monoclinic potassium platinum iodide K2PtI6 (P2_1/c, no. 14) by r2SCAN+rVV10 => formation energy from the elements -0.9 eV per atom
SrNi3Zn2 (Cmmm) by DFT-r2SCAN => formation energy from the elements -0.2 eV per atom
Ba11Te9Cl4 (R-3m) by r2SCAN+rVV10 => formation energy from the elements -2.3 eV per atom
marshite (CuI) by HSE06+D3 => formation energy from the elements -0.3 eV per atom; vs experiment: formation enthalpy -67.8 kJ/mol, or -0.351 eV/atom (marshite, 298 K)
Mo3Se2Br2 (P-1) by r2SCAN+rVV10 => formation energy from the elements -0.7 eV per atom
triclinic cesium niobium oxide CsNbO3 (P-1, no. 2) by r2SCAN+rVV10 => formation energy from the elements -2.8 eV per atom
hexagonal YZnGa intermetallic (P6_3/mmc, no. 194) by r2SCAN+rVV10 => formation energy from the elements -0.7 eV per atom
monoclinic La3Mg2Sb3O14 (Cm, no. 8) by DFT-r2SCAN => formation energy from the elements -2.7 eV per atom
orthorhombic actinium ruthenium germanide AcRuGe2 (Cmcm, no. 63) by DFT-r2SCAN => formation energy from the elements -0.7 eV per atom
rhombohedral magnesium gallium boride Mg4Ga3B6 (R-3m, no. 166) by DFT-r2SCAN => formation energy from the elements -0.1 eV per atom
Th2TcCuSb4 (P-4m2) by DFT-PBEsol => formation energy from the elements -0.5 eV per atom
tetragonal magnesium nickel silicide MgNiSi (P4/nmm, no. 129) by DFT-r2SCAN => formation energy from the elements -0.4 eV per atom
orthorhombic TbNiCd intermetallic (Cmcm, no. 63) by DFT-r2SCAN => formation energy from the elements -0.4 eV per atom
tetragonal sodium mercury oxide Na2HgO2 (I4/mmm, no. 139) by r2SCAN+rVV10 => formation energy from the elements -1.2 eV per atom
monoclinic thallium bismuth chloride TlBiCl6 (C2/m, no. 12) by optB86b-vdW => formation energy from the elements -1.0 eV per atom
Mo4ZnB4 (P-4m2) by DFT-r2SCAN => formation energy from the elements -0.4 eV per atom